Computed values

DFT (r2SCAN) run on monoclinic AuAsO4 (space group C2/c, monoclinic) finished: maximum phonon frequency at Γ (simulation cell) = 864.7 1/cm
DFT (LDA) run on tetragonal AuAlS2 (space group I-42d, tetragonal) finished: maximum phonon frequency at Γ (simulation cell) = 449.3 1/cm, harmonic mean of the directional hole effective masses = 0.496 m_0
PET-OMAD-S (machine-learned potential) run on monoclinic In4NSbAs2 (space group Pm, monoclinic) finished: maximum phonon frequency at Γ (simulation cell) = 460.5 1/cm, alloy formation enthalpy from the Pmm2 parent compounds In4NAs3 and In4NSb3 = 13.40 meV atom⁻¹
r2SCAN+D3(BJ) run on rhombohedral ZnSb2S (space group R3m, rhombohedral) finished: maximum phonon frequency at Γ (simulation cell) = 337.5 1/cm
DFT (r2SCAN) run on monoclinic AgAu3C4N4S4 (space group Pm, monoclinic) finished: maximum phonon frequency at Γ (simulation cell) = 2199 1/cm
rVV10 run on monoclinic ordered Al0.5Ga0.5SF (space group Pm, monoclinic) finished: maximum phonon frequency at Γ (simulation cell) = 776.6 1/cm, alloy formation enthalpy from the P3m1 parent compounds GaSF and AlSF = 1.042 meV atom⁻¹
DFT (PBEsol) run on orthorhombic ordered Mg0.25Cd0.5Hg0.25O (space group Cmmm, orthorhombic) finished: maximum phonon frequency at Γ (simulation cell) = 458.9 1/cm
PET-OMAD-S (machine-learned potential) run on orthorhombic ordered BeSe0.25S0.75 (space group Amm2, orthorhombic) finished: maximum phonon frequency at Γ (simulation cell) = 609.2 1/cm, alloy formation enthalpy from the P42/mnm parent compounds BeS and BeSe = 11.07 meV atom⁻¹
r2SCAN+D3(BJ) run on hexagonal KSe (space group P6_3/mmc, hexagonal) finished: maximum phonon frequency at Γ (simulation cell) = 257.7 1/cm
HISS run on cubic BaTiO3 (space group Pm-3m, cubic) finished: maximum phonon frequency at Γ (simulation cell) = 797.5 1/cm
hybrid DFT (HSE06) run on monoclinic ordered PbSnSe1.5Te0.5 (space group Cm, monoclinic) finished: maximum phonon frequency at Γ (simulation cell) = 138.1 1/cm
PET-OMAD-S (machine-learned potential) run on monoclinic Sr2WO5 (space group C2/c, monoclinic), +1.2% (001) biaxial strain finished: maximum phonon frequency at Γ (simulation cell) = 877.0 1/cm, E(ε) − E(0) = 1.961 meV atom⁻¹, average in-plane stress (σ_xx + σ_yy)/2 (tensile > 0) = 1.735 GPa